DFT results

We ran PET-OMAD-S (machine-learned potential) on β-SbO2(110) surface (10.1 Å thick film) and found that its γ_surf is 1.17 J m⁻². When Li3Cl2I(110) surface (space group I4/mmm) (8.2 Å thick film) is calculated with PET-OMAD-S (machine-learned potential), the γ_surf is 0.05 J m⁻². We ran RPBE on C40 NbSi2(0001) surface (8.8 Å thick film) (remark: doubtful: it includes the strain energy of another functional's geometry) and found that its γ_surf is 2.09 J m⁻². When Sc2InAl3N6(10-10) surface (space group P31m) (14.8 Å thick film) is calculated with GGA-PBEsol, the γ_surf is 1.47 J m⁻². When W3Ge2Si4(100) surface (space group C2/m) (17.8 Å thick film) is calculated with GGA-PBE (remark: doubtful: it includes the strain energy of another functional's geometry), the γ_surf is 2.16 J m⁻². We ran MACE-MPA-0 (machine-learned potential) on t-ZrO2(100) surface (3.6 Å thick film) and found that its γ_surf is 0.82 J m⁻². In the lab, ZrO2 (tetragonal, P42/nmc) shows a mean surface energy of 0.9 J/m² (powder, nanostructure, surface enthalpy, nanocrystalline, area from XRD crystallite size, oxide melt solution calorimetry). When the (010) surface of TaNb2N3 (space group Cm) (7.3 Å film) is calculated with GGA-PBE (remark: doubtful: it includes the strain energy of another functional's geometry), the γ_surf is 3.02 J m⁻². When In2GaAlP4(010) surface (space group Cm) (6.0 Å thick film) is calculated with GGA-PBE (remark: doubtful: it includes the strain energy of another functional's geometry), the γ_surf is 0.64 J m⁻². When CsKH2F4(100) surface (space group I422) (8.9 Å thick film) is calculated with PET-MAD-S 1.6 (machine-learned potential) (remark: doubtful: the cells may differ in a second way, such as a distortion that only some of them made, so their differences needn't come from the stated change), the γ_surf is 0.14 J m⁻². We ran r²SCAN on Al3Sn(100) surface (space group I4/mmm) (8.5 Å thick film) (remark: doubtful: it includes the strain energy of another functional's geometry) and found that its γ_surf is 0.61 J m⁻². We ran LDA (VWN) on the (0001) surface of hcp Fe (space group P63/mmc) (9.6 Å film) (remark: doubtful: it includes the strain energy of another functional's geometry) and found that its γ_surf is 3.60 J m⁻². When Fe (Im-3m) is measured, the mean surface energy is 2.17 J/m². When K3SbS4(001) surface (space group I-43m) (15.3 Å thick film) is calculated with PW91 (remark: doubtful: it includes the strain energy of another functional's geometry), the γ_surf is 0.27 J m⁻².